Simulation summary

According to DFT (PBEsol), a 2D form of AgGaSSe (remark: doubtful) has a work function of 5.5 eV.